First-principles data

a single Ru adatom on the Ru_0.75Ir_0.25 surface alloy on Ru(0001) (alloyed in the top layer only) was studied in transition-state theory on r²SCAN+rVV10 (remark: not checked against measurements; functionals disagree on its spin; the added element's arrangement is assumed), where its rate constant k_hop(25 °C) per path, easiest direction equals 1.6e+06 s⁻¹, its rate constant k_hop(100 °C) per path, easiest direction equals 2.9e+07 s⁻¹, its rate constant k_hop(250 °C) per path, easiest direction equals 7.4e+08 s⁻¹ and its rate constant k_hop(400 °C) per path, easiest direction equals 4.5e+09 s⁻¹.
Within transition-state theory on r²SCAN+rVV10 with PBEsol's prefactor, one Cu atom adsorbed on the Ti(0001) slab with an applied equibiaxial tensile strain of 1.5% (remark: not checked against measurements; only a scale, as the barrier is under 3 kT) is found to have a rate constant k_hop(25 °C) per path, easiest direction of 3.1e+11 s⁻¹, a rate constant k_hop(100 °C) per path, easiest direction of 4.5e+11 s⁻¹, a rate constant k_hop(250 °C) per path, easiest direction of 6.9e+11 s⁻¹ and a rate constant k_hop(400 °C) per path, easiest direction of 8.8e+11 s⁻¹.
Within transition-state theory on r²SCAN+rVV10, a single Ti adatom on Mo(110) (remark: this method missed its lab check on barriers) is found to have a rate constant k_hop(25 °C) per path, easiest direction of 1.8e+06 s⁻¹, a rate constant k_hop(100 °C) per path, easiest direction of 3.2e+07 s⁻¹, a rate constant k_hop(250 °C) per path, easiest direction of 8.5e+08 s⁻¹ and a rate constant k_hop(400 °C) per path, easiest direction of 5.3e+09 s⁻¹.
a single Cu adatom on the Ta(110) surface whose outermost layer is one-quarter Mo was studied in transition-state theory on r²SCAN+rVV10 (remark: not checked against measurements; the program warned about an electronic state; the added element's arrangement is assumed), where its rate constant k_hop(25 °C) per path, easiest direction equals 150000 s⁻¹, its rate constant k_hop(100 °C) per path, easiest direction equals 3.9e+06 s⁻¹, its rate constant k_hop(250 °C) per path, easiest direction equals 1.5e+08 s⁻¹ and its rate constant k_hop(400 °C) per path, easiest direction equals 1.2e+09 s⁻¹.
Within transition-state theory on r²SCAN+rVV10, a single Cu adatom on Cu(100) under 1.5% of biaxial compression (remark: not checked against measurements) is found to have a rate constant k_hop(25 °C) per path, easiest direction of 610 s⁻¹, a rate constant k_hop(100 °C) per path, easiest direction of 56000 s⁻¹, a rate constant k_hop(250 °C) per path, easiest direction of 9.7e+06 s⁻¹ and a rate constant k_hop(400 °C) per path, easiest direction of 1.7e+08 s⁻¹.
Within transition-state theory on PBEsol, an adsorbed Ir monomer on two Ir monolayers grown pseudomorphically on Rh(111) (remark: not checked against measurements; functionals disagree on its spin; the added element's arrangement is assumed) is found to have a rate constant k_hop(25 °C) per path, easiest direction of 7e+06 s⁻¹, a rate constant k_hop(100 °C) per path, easiest direction of 8.8e+07 s⁻¹, a rate constant k_hop(250 °C) per path, easiest direction of 1.6e+09 s⁻¹ and a rate constant k_hop(400 °C) per path, easiest direction of 7.8e+09 s⁻¹.
Within transition-state theory on PBEsol with r²SCAN+rVV10's prefactor, a single Cu adatom on W(110) under 1.5% of biaxial tension (remark: not checked against measurements) is found to have a rate constant k_hop(25 °C) per path, easiest direction of 1.4e+06 s⁻¹, a rate constant k_hop(100 °C) per path, easiest direction of 2.1e+07 s⁻¹, a rate constant k_hop(250 °C) per path, easiest direction of 4.3e+08 s⁻¹ and a rate constant k_hop(400 °C) per path, easiest direction of 2.3e+09 s⁻¹.
a single Ir adatom on Ir(110)-(1×2), with missing rows was studied in transition-state theory on r²SCAN+rVV10 (remark: this method missed its lab check on barriers), where its rate constant k_hop(25 °C) per path, easiest direction equals 1.1e-10 s⁻¹, its rate constant k_hop(100 °C) per path, easiest direction equals 3e-06 s⁻¹, its rate constant k_hop(250 °C) per path, easiest direction equals 0.34 s⁻¹ and its rate constant k_hop(400 °C) per path, easiest direction equals 220 s⁻¹.
an isolated zinc atom adsorbed on the graphene basal plane was studied in transition-state theory on PBEsol (remark: the same calculation in r2SCAN+rVV10 missed its lab check on barriers; the prefactor is assumed, and may be tenfold off; only a scale, as the barrier is under 3 kT), where its rate constant k_hop(25 °C) per path, easiest direction equals 4.7e+12 s⁻¹, its rate constant k_hop(100 °C) per path, easiest direction equals 6.3e+12 s⁻¹, its rate constant k_hop(250 °C) per path, easiest direction equals 9.3e+12 s⁻¹ and its rate constant k_hop(400 °C) per path, easiest direction equals 1.2e+13 s⁻¹.
Within transition-state theory on HSE06//r²SCAN+rVV10 with r²SCAN+rVV10's prefactor, a single Ru adatom on clean GaN(10-10) (remark: the same calculation in r2SCAN+rVV10 missed its lab check on barriers; only a scale, as the barrier is under 3 kT) is found to have a rate constant k_hop(100 °C) per path, easiest direction of 1.1e+11 s⁻¹, a rate constant k_hop(250 °C) per path, easiest direction of 2.4e+11 s⁻¹ and a rate constant k_hop(400 °C) per path, easiest direction of 3.7e+11 s⁻¹.
a single Ru adatom on Co(0001) with Zn in a quarter of its top layer was studied in transition-state theory on RPBE (remark: not checked against measurements; the added element's arrangement is assumed), where its rate constant k_hop(25 °C) per path, easiest direction equals 0.0084 s⁻¹, its rate constant k_hop(100 °C) per path, easiest direction equals 6.4 s⁻¹, its rate constant k_hop(250 °C) per path, easiest direction equals 13000 s⁻¹ and its rate constant k_hop(400 °C) per path, easiest direction equals 840000 s⁻¹.
Within transition-state theory on rev-vdW-DF2, a single Cr adatom on the bare Ti termination of TiN(111) (remark: the same calculation in r2SCAN+rVV10 missed its lab check on barriers; the program warned about an electronic state; only a scale, as the barrier is under 3 kT) is found to have a rate constant k_hop(250 °C) per path, easiest direction of 1.5e+11 s⁻¹ and a rate constant k_hop(400 °C) per path, easiest direction of 2.7e+11 s⁻¹.